formula	method	remark	result
Au adsorbed on free-standing monolayer 1T-HfS2	HSE	such sites, shapes and spins missed their lab check	Au atom height h relative to the outer atomic plane of the sheet at charge -1 1.80 Å; Au Bader charge, charge state -1 -0.33 e
an adatom of Au on free-standing monolayer GeSe (puckered)	HSE	such sites, shapes and spins missed their lab check	Au atom height h relative to the outer atomic plane of the sheet at charge 0 1.29 Å; Au Bader charge, charge state 0 -0.27 e; total spin magnetisation (q = -1) 0.0 μ_B; nearest-neighbor distance of the Au atom (to Ge) in the -1 charge state 2.52 Å; Au atom height h relative to the outer atomic plane of the sheet at charge -1 1.38 Å; Au Bader charge, charge state -1 -0.45 e